Calculated properties

Within HISS, a neutral O interstitial (O_i) in tetragonal Cu2In3Ga (space group P-4m2) (24-atom cell) is found to have a density of states within about 0.4 eV of the Fermi level of 0.261 states/eV per atom.

The (110) surface of Hf4MoPd (space group P4/mmm) (11.7 Å film) was studied in MACE-MPA-0 (machine-learned potential), where its surface energy equals 1.72 J/m2.

Within HSE, the (010) surface of SrSb2 (space group P21/m) (8.7 Å film) is found to have a theoretical band gap of 0.00 eV.

Within LDA, a neutral Xe interstitial (Xe_i) in hexagonal Y6RhIn2 (space group P-62m) (27-atom cell) is found to have a density of states within about 0.4 eV of the Fermi level of 1.103 states/eV per atom.

Within GGA-PBEsol, tetragonal Fe2Ru4InGa (space group P4/mmm) is found to have a lattice constant a of 4.235 Å, a lattice constant c of 6.104 Å, a density of 10.63 g/cm³, a mean distance to the nearest neighbour of 2.583 Å and a mean distance from In to its 14 nearest neighbours of 2.816 Å.

A neutral Se vacancy (VSe) (6-fold site) in a sheet of Sb3Se4 (28-atom cell, Sb-rich) was studied in GGA-PBEsol, where its formation energy equals -0.42 eV.

Ruddlesden-Popper distrontium titanate (space group I4/mmm) was studied in HSE, where its theoretical smallest direct gap equals 3.758 eV.

Within SevenNet-l3i5 (machine-learned potential), tetragonal TaRh2Al (space group I4/mmm) is found to have a formation energy of -0.80 eV/atom.

BeSiSb2 (space group I-42d) was studied in HSE, where its mean electron effective mass equals 0.30 m_e.

Within HSE, the (11-20) surface of ZrNiCuAl (space group P-6m2) (10.3 Å film) (remark: doubtful: it includes the strain energy of another functional's geometry) is found to have a surface energy of 2.01 J/m2.

A Se-for-S substitution (SeS) (site 1 of 4) in monoclinic In3GaS4 (space group P2/m) (1 in 16) was studied in N12 (remark: doubtful: it includes the strain energy of another functional's geometry), where its substitution energy equals 0.10 eV.

Within r²SCAN, tetragonal CaBi (space group P4/mmm) is found to have a lattice constant a of 3.752 Å and a lattice constant c of 4.356 Å.

Within rVV10, a sheet of WSeTe (space group C2/m) (1 layer) is found to have a cleavage energy of 0.42 J/m2.

triclinic NaAgCl6 (space group P-1) was studied in HSE06+D3(BJ), where its theoretical widest gap near the Fermi level equals 2.380 eV and its theoretical gap between filled and empty levels equals 1.997 eV.

A neutral N vacancy (VN) in hexagonal Ca3N (space group P63/mcm) (24-atom cell) was studied in GGA-PBEsol, where its density of states within about 0.4 eV of the Fermi level equals 0.689 states/eV per atom.

A neutral Se antisite on the S site (SeS) (site 7 of 7) in trigonal TaSn3S7Se (space group P3m1) (36-atom cell) was studied in r2SCAN+D3(BJ), where its density of states within about 0.4 eV of the Fermi level equals 0.186 states/eV per atom.

An In-for-Ge substitution (InGe) in chalcopyrite zinc germanium diarsenide (1 in 10) was studied in GGA-PBEsol (remark: doubtful), where its substitution energy equals 0.16 eV.

Within r²SCAN, HoOH (space group F-43m) is found to have a formation energy of -2.54 eV/atom.

An Ag-for-vanadium substitution (Ag_V) in dreyerite (bismuth vanadium tetraoxide) (1 in 6) was studied in HSE, where its theoretical widest gap near the Fermi level equals 1.573 eV, its theoretical gap between filled and empty levels equals 0.000 eV and its largest spin moment on one atom equals 0.546 μB.

Within HSE, tetragonal La4Cu8Ge2Sb5P (space group I-42m) is found to have a theoretical band gap of 0.00 eV.

Within r²SCAN, orthorhombic CsRbSr2Cl6 (space group Cmmm) is found to have a shear modulus (Hill average) of 10.26 GPa, a Young's modulus (Hill average) of 26.77 GPa, a Poisson's ratio (Hill average) of 0.304, a longitudinal speed of sound in a polycrystal of 3.549 km/s, a transverse speed of sound in a polycrystal of 1.883 km/s and an elastic Debye temperature of 191.9 K.

Within r²SCAN, monoclinic Ga2V2O7 (110) (space group C2/m) (9.7 Å film) is found to have a theoretical band gap of 0.25 eV.

A Bi-for-Si substitution (BiSi) in chalcopyrite zinc silicon diphosphide (1 in 8) was studied in GGA-PBEsol (remark: doubtful), where its net spin moment of the cell equals 0.075 μB and its largest spin moment on one atom equals 0.006 μB.

Pb substituting for Ge in Fe3Ge (space group Pm-3m) (1 in 8) was studied in SevenNet-l3i5 (machine-learned potential), where its substitution energy equals 2.18 eV.